Compound & System & Functional & Remark & Quadrupole coupling C_Q of ⁷¹Ga [MHz] \\
\hline
amorphous InGaZnO$_{4}$ cooled from the melt at 3 K/ps & Ga atom (bonded to 5 O at 1.85 to 2.12 Å), non-defective cell, melt-quench realization 5 & LAK on r2SCAN geometries & such values missed their lab check; a learned potential made the glass & -8.7 \\